Computed values

Within DFT-r2SCAN, monoclinic Ac3 Cs2 K1 Te6 (C2/m, #12) is found to have a lowest Γ-point phonon frequency excluding acoustic modes (imaginary reported as negative) of 44.19 cm^-1, an average electronic part of the relative permittivity of 5.033 and a long-wavelength refractive index n<sub>∞</sub> averaged over polarisation directions of 2.244.
Within DFT-PBEsol, rhombohedral Al3 Nb2 Ni1 (R-3m, #166) is found to have a lowest Γ-point phonon frequency excluding acoustic modes (imaginary reported as negative) of 127.9 cm^-1.
rhombohedral Ga1 Hf2 Mn3 (R-3m, #166) (+1% biaxial strain in the (0001) plane) was studied in PET-OMat-S (machine-learned potential), where its lowest Γ-point phonon frequency excluding acoustic modes (imaginary reported as negative) equals 115.5 cm^-1.
tetragonal Bi1 O4 Y1 (I4<sub>1</sub>/amd, #141) was studied in MACE-MPA-0 (machine-learned potential), where its lowest Γ-point phonon frequency excluding acoustic modes (imaginary reported as negative) equals 10.28 cm^-1.
trigonal Ag1 Ni1 Pd1 Sn2 (P3m1, #156) was studied in DFT-PBEsol, where its lowest Γ-point phonon frequency excluding acoustic modes (imaginary reported as negative) equals 85.82 cm^-1.
Within DFT-r2SCAN, rhombohedral Cd3 Hg1 S1 Te3 (R3m, #160) is found to have a lowest Γ-point phonon frequency excluding acoustic modes (imaginary reported as negative) of 19.10 cm^-1.
monoclinic Hf1 S10 W4 (C2/m, #12) was studied in r2SCAN+rVV10, where its lowest Γ-point phonon frequency excluding acoustic modes (imaginary reported as negative) equals 43.82 cm^-1.
Within DFT-r2SCAN, orthorhombic Mo1 Ta1 W2 (Immm, #71) (at 4 GPa) is found to have a lowest Γ-point phonon frequency excluding acoustic modes (imaginary reported as negative) of 157.7 cm^-1.
NaLiTa2S4 (P-3m1) (-1% biaxial strain in the (0001) plane) was studied in DFT-HSE06, where its lowest Γ-point phonon frequency excluding acoustic modes (imaginary reported as negative) equals 45.24 cm^-1.
Within DFT-PBEsol, tetragonal gallium monoarsenide (P4<sub>2</sub>/mnm, #136) (+3.6% biaxial strain in the (001) plane) is found to have a lowest Γ-point phonon frequency excluding acoustic modes (imaginary reported as negative) of 36.75 cm^-1.
rhombohedral Ca1 Hg1 I2 (R-3m, #166) was studied in DFT-PBEsol, where its lowest Γ-point phonon frequency excluding acoustic modes (imaginary reported as negative) equals 18.51 cm^-1, its average electronic part of the relative permittivity equals 4.187, its long-wavelength refractive index n<sub>∞</sub> averaged over polarisation directions equals 2.046 and its birefringence (n<sub>e</sub> − n<sub>o</sub>) equals 0.043.
AlVO4 (P2/c) was studied in DFT-r2SCAN, where its lowest Γ-point phonon frequency excluding acoustic modes (imaginary reported as negative) equals 127.1 cm^-1, its average electronic part of the relative permittivity equals 6.269 and its long-wavelength refractive index n<sub>∞</sub> averaged over polarisation directions equals 2.504.
rhombohedral Sc1 Te2 Tl1 (R3m, #160) was studied in DFT (LDA), where its lowest Γ-point phonon frequency excluding acoustic modes (imaginary reported as negative) equals 50.60 cm^-1.
orthorhombic Hg3 S1 Se2 (Cmc2<sub>1</sub>, #36) was studied in DFT-PBEsol, where its lowest Γ-point phonon frequency excluding acoustic modes (imaginary reported as negative) equals 21.26 cm^-1.
tetragonal O6 Sc1 Ta1 Zr1 (P4<sub>2</sub>nm, #102) (+2.4% biaxial strain in the (001) plane) was studied in DFT-PBEsol, where its lowest Γ-point phonon frequency excluding acoustic modes (imaginary reported as negative) equals 53.45 cm^-1.
Within DFT-PBEsol, Na3AgI3Br (Pm-3m) is found to have a lowest Γ-point phonon frequency excluding acoustic modes (imaginary reported as negative) of 20.22 cm^-1, an average electronic part of the relative permittivity of 4.492, a long-wavelength refractive index n<sub>∞</sub> averaged over polarisation directions of 2.119 and a birefringence (n<sub>e</sub> − n<sub>o</sub>) of 0.000.